According to HISS, TlAsSe3(100) in #4 (19.1 Å slab) has a theoretical band gap Eg of 1.62 eV.